When Sc₃Ni₂Cu [P-3m1, no. 164] (-1.6% (0001) biaxial strain) is calculated with vdW-DF3-opt1, the electronic DOS in a window of about ±0.4 eV centered on the Fermi energy is 0.720 states/eV per atom.